DFT results

TASK on r2SCAN geometries gives GaAlAs2 (P-4m2) with Be on 6.25% of the Al sites (6.8×10²⁰ cm⁻³) (ordered alloy, periodic array of neutral dopants, at the undoped r2SCAN lattice, no spin-orbit coupling) (remark: the same calculation in HSE06 missed its lab check) a plasma effective mass of holes (undoped host, rigid bands, same carrier density) of 0.479 m0 and an unscreened plasma energy of the undoped host in the rigid-band approximation at the same hole concentration of 1.40 eV.
r2SCAN predicts that InAlP2 (P-4m2) with Te on 3.12% of the P sites (6.8×10²⁰ cm⁻³) (ordered alloy, periodic array of neutral dopants, at the undoped r2SCAN lattice, no spin-orbit coupling) (remark: the same calculation in HSE06 missed its lab check; the sampled k-points may miss some valleys) has an optical effective mass of the undoped host with the same number of electrons added in a jellium background of 0.427 m0 and an unscreened plasma energy Ep of the undoped host with an equal conduction-electron density on a uniform positive background of 1.48 eV.
HSE06 on r2SCAN+rVV10 geometries predicts that I-doped 2H-MoS2 (P63/mmc, 6.25% of S sites substituted, 2.3×10²¹ cm⁻³) (bulk layered crystal, periodic array of neutral dopants, at the undoped r2SCAN+rVV10 lattice, no spin-orbit coupling) (remark: this method missed its lab check) has an optical mass for the same number of electrons added to the frozen bands of the undoped host of 0.759 m0 and a bare plasma frequency ωp of the pristine host under rigid-band n-type doping to the same carrier density of 2.05 eV.
LAK on r2SCAN geometries gives GaP (F-43m) with Se on 1.56% of the P sites (3.9×10²⁰ cm⁻³) (periodic array of neutral dopants, at the undoped r2SCAN lattice, no spin-orbit coupling) (remark: the same calculation in HSE06 missed its lab check) an optical mass for the same number of electrons added to the frozen bands of the undoped host of 0.400 m0 and a bare plasma frequency ωp of the pristine host under rigid-band n-type doping to the same carrier density of 1.15 eV.